Calculated properties

With HSE06 on r²SCAN geometries, we obtain for a Ga atom (bonded to 4 O at 1.80 to 1.87 Å) in a-InGaZnO4 (cooling rate 270 K/ps) (defect-free quenched configuration #4) (remark: such values missed their lab check; a learned potential made the glass) a ⁷¹Ga quadrupolar coupling constant C_Q of -12.1 MHz.